[r2SCAN+rVV10] β-Si3N4(0001) (6.0 NH2/nm², 6.0 NH/nm²), Br atom (bonded to Ti; accepting 2 H bonds from N; one of 4 alike) of intact adsorbed TiBr4, areal coverage of 0.67 per square nanometer: r(Br-Ti) = 2.42 Å, minimum H···A hydrogen-bond distance with this atom as acceptor A and N as donor = 2.56 Å, height z (z = 0 at the top heavy atom of the adsorbate-free surface) = 2.1 Å